Within r2SCAN+rVV10, La₅Sn₂OSe (space group P4/mmm) is found to have a 5d orbital population per La atom (occupied states) of 1.9, a lanthanum 5d band centre (filled states only, Fermi level at zero) of -2.06 eV, a 4f orbital population per La atom (occupied states) of 0.2, a lanthanum 4f band centre (filled states only, Fermi level at zero) of -2.19 eV, a 5s orbital population per Sn atom (occupied states) of 1.4 and a tin 5s band centre (filled states only, Fermi level at zero) of -6.96 eV.

Within r²SCAN, BaAg3Ga2 (space group Cmcm) is found to have a Ba 5d partial density of states at the Fermi level per eV per Ba atom of 0.87, an Ag 4d partial density of states at the Fermi level per eV per Ag atom of 0.064, a Ga 4s partial density of states at the Fermi level per eV per Ga atom of 0.062 and a Ga 4p partial density of states at the Fermi level per eV per Ga atom of 0.52.

Within r²SCAN, CrV₄S₈ (space group P6₃/mmc) is found to have an elastic stiffness constant C11 of 169 GPa, an elastic stiffness constant C12 of 20.9 GPa, an elastic stiffness constant C13 of 24.2 GPa, an elastic stiffness constant C33 of 121 GPa and an elastic stiffness constant C44 of 55.0 GPa.

RaAm(PO₄)₂ (space group C2/c) was studied in r2SCAN shifted to the HSE06 gap, where its n(0) equals 1.96, its ε_∞ equals 3.85, its refractive index at 589 nm equals 2.31, its zero-frequency electronic birefringence Δn(0) equals 0.154, its Δn(589 nm) equals 0.562 and its photon energy at which the direct absorption coefficient reaches 1 μm⁻¹ equals 2.07 eV.

Within r²SCAN, Am₆ZrO₁₂ (space group R-3) is found to have an Am 6d partial density of states at the Fermi level per eV per Am atom of 0.039, an Am 5f partial density of states at the Fermi level per eV per Am atom of 1.37, a Zr 4d partial density of states at the Fermi level per eV per Zr atom of 0.033 and an O 2p partial density of states at the Fermi level per eV per O atom of 0.14.

Pt₂MnIn (space group Pmmn) was studied in r²SCAN, where its worst-axis resistivity scaling figure of merit ρ_0 × λ equals 35.9 ×10⁻¹⁶ Ω m².

Ba3Mn3N5 (space group P-1) was studied in r²SCAN, where its formation energy relative to the convex hull equals 62 meV/atom, its atomization energy per atom equals 4.33 eV per atom and its theoretical density equals 5.72 g/cm³.

Na₂SrOsO₅ (space group Immm) was studied in r²SCAN, where its V/N equals 13.2 Å3/atom.

Within r²SCAN, Ag4Au3Sn2 (space group C2/m) is found to have an Ag–Ag nearest-neighbor distance of 2.82 Å, a distance between the nearest gold and tin atoms of 2.83 Å and a distance between the nearest silver and gold atoms of 2.88 Å.

Within r2SCAN shifted to the HSE06 gap, Na₂LaYO₄ (space group P2/m) is found to have a refractive index n at 589 nm for polarisation normal to (100) of 1.79, a refractive index n along [010] at λ = 589 nm of 1.90 and a refractive index at 589 nm for light polarized along c of 1.90.

Within r²SCAN, 4H-BaRuO3 (space group P63/mmc) is found to have a mean local plus induced spin moment per Ru atom of 1.65 μB.

α-SrBr₂ was studied in r2SCAN+rVV10 shifted to the HSE06 gap, where its photon energy at which the direct absorption coefficient reaches 1 μm⁻¹ equals 5.74 eV, its calculated offset of the absorption onset above the band gap equals 0.17 eV, its photon energy at which the direct absorption coefficient reaches 10 μm⁻¹ equals 6.28 eV, its direct contribution to the absorption coefficient at 589 nm equals 0.00 per μm and its ideal solar cell efficiency η (thickness L = 0.5 μm, direct absorption) equals 0.0 %.

FeCm₃O₆ (space group Cmc2₁) was studied in r2SCAN+U, where its formation energy from the elements equals -3.15 eV per atom.

C₄H₇CdIN₂OS₂ (space group P2₁/c) was studied in r2SCAN+rVV10, where its EFG tensor eigenvalue V_zz for Cd equals -9.74 ×10²¹ V/m², its Cd-site field-gradient asymmetry parameter equals 0.23, its EFG tensor eigenvalue V_zz for O equals 15.9 ×10²¹ V/m², its O-site field-gradient asymmetry parameter equals 0.45, its absolute value of eQV_zz/h at the oxygen nucleus equals 9.82 MHz and its highest zero-field quadrupole resonance frequency of the O nuclei equals 2.84 MHz.

WO(Se₂O₅)(SeO₃) (space group Cc) was studied in r2SCAN+rVV10, where its average W Bader charge equals 3.12 e, its average Se Bader charge equals 2.12 e and its average O Bader charge equals -1.05 e.

Zr₂AuAl (space group Pmmm) was studied in r²SCAN, where its absolute value of eQV_zz/h at the aluminum nucleus equals 8.07 MHz and its highest zero-field quadrupole resonance frequency of the Al nuclei equals 2.40 MHz.

Sr₂NiRh₃Sb₄ (space group P-4m2) was studied in r²SCAN, where its worst-axis resistivity scaling figure of merit ρ_0 × λ equals 39.5 ×10⁻¹⁶ Ω m².

Within r2SCAN+U shifted to the HSE06 gap, BeMoF₅ (space group C2/c) is found to have a refractive index n along [010] at λ = 589 nm of 1.51, a refractive index at 589 nm at 30° to the c axis of 1.51 and a principal refractive index at 589 nm (59° from a) of 1.55.

Within r²SCAN, NaZnPO₄ (space group P2₁/c) is found to have an elastic stiffness constant C44 of 29.5 GPa, an elastic stiffness constant C55 of 23.6 GPa, an elastic stiffness constant C66 of 18.1 GPa, an elastic stiffness constant C15 of -5.3 GPa, an elastic stiffness constant C25 of 3.9 GPa and an elastic stiffness constant C35 of -0.5 GPa.

SrCaMgSbAs (space group Cmc2₁) was studied in HSE, where its calculated minimum vertical gap between the valence and conduction bands equals 1.67 eV, its calculated band-gap energy (incl. SOC) equals 1.41 eV and its calculated spin-orbit-corrected direct band-gap energy equals 1.55 eV.

Within r²SCAN, TbIr3B2 (space group P6/mmm) is found to have an interband part of Im ε(ω) at a photon energy of 0.5 eV of 50, an interband part of Im ε(ω) at a photon energy of 0.75 eV of 43, an interband part of Im ε(ω) at a photon energy of 1 eV of 24, an interband part of Im ε(ω) at a photon energy of 1.25 eV of 21, an interband part of Im ε(ω) at a photon energy of 1.5 eV of 20 and an interband part of Im ε(ω) at a photon energy of 2 eV of 19.

Within r2SCAN+rVV10, Y6SnGe2Se3 (space group C2/m) is found to have a V/N of 25.6 Å3/atom.

MnPdPt₂ (space group P4/mmm) was studied in r²SCAN, where its reflectance at 450 nm equals 63 %, its reflectance at 550 nm equals 59 %, its reflectance at 633 nm equals 59 % and its reflectance at 650 nm equals 60 %.

Within r²SCAN, Rh₄AgZnGa₂ (space group P4/mmm) is found to have a 4s orbital population per Ga atom (occupied states) of 1.2, a gallium 4s band centre (filled states only, Fermi level at zero) of -7.02 eV, a 4p orbital population per Ga atom (occupied states) of 2.2 and a gallium 4p band centre (filled states only, Fermi level at zero) of -3.70 eV.

Ag₄ICl₃ (space group I-42m) was studied in HSE, where its calculated E_g equals 2.56 eV.

Within r²SCAN, Li10Zn4O9 (space group P42/nmc) is found to have an avg. Bader vol. (Li) of 2.9 Å^3, an avg. Bader vol. (Zn) of 11.0 Å^3 and an avg. Bader vol. (O) of 15.9 Å^3.

Y2ScP2 (space group P4/mbm) was studied in r²SCAN, where its bare plasma frequency ω_pl equals 2.85 eV, its rms Fermi velocity ⟨v_F²⟩^(1/2) equals 2.94 ×10⁵ m/s, its electrical resistivity times electron MFP equals 19.0 ×10⁻¹⁶ Ω m², its lowest Drude plasma frequency equals 2.79 eV, its plasma frequency along the direction where it is highest equals 2.98 eV and its resistivity scaling figure of merit ρλ for the best axis equals 15.8 ×10⁻¹⁶ Ω m².

Within r2SCAN shifted to the HSE06 gap, K₂NaDyF₆ (space group I4/m) is found to have a n(0) of 1.41, an ε_∞ of 1.99, a refractive index at 589 nm of 1.42, a zero-frequency electronic birefringence Δn(0) of 0.004, a Δn(589 nm) of 0.004 and a constringence of 99.

Ca₄Bi₂O (space group P2₁/m) was studied in r2SCAN+rVV10, where its elastic stiffness constant C11 equals 61.6 GPa, its elastic stiffness constant C12 equals 14.7 GPa, its elastic stiffness constant C13 equals 22.6 GPa, its elastic stiffness constant C22 equals 61.2 GPa, its elastic stiffness constant C23 equals 17.2 GPa and its elastic stiffness constant C33 equals 86.1 GPa.

Within r²SCAN, CoRuZnGe (space group F-43m) is found to have a shear elastic modulus of 85.0 GPa, a tensile modulus of 221 GPa, a Poisson's ratio σ of 0.30, a theoretical density of 9.84 g/cm³, a bulk modulus of 185 GPa and an elastic anisotropy (universal index) of 0.06.

Sr₂GaIrO₆ (space group P2₁/c) was studied in r²SCAN, where its m* of holes at 7° from the normal to (001) equals 4.3 m0, its effective hole mass along a direction 7° from the a axis equals 5.7 m0 and its hole effective mass along b equals 6.2 m0.

Ba₂CuSn₂F₁₄ (space group C2/c) was studied in r2SCAN+U, where its avg. Bader vol. (Ba) equals 24.1 Å^3, its avg. Bader vol. (Cu) equals 9.5 Å^3, its avg. Bader vol. (Sn) equals 9.4 Å^3 and its avg. Bader vol. (F) equals 14.9 Å^3.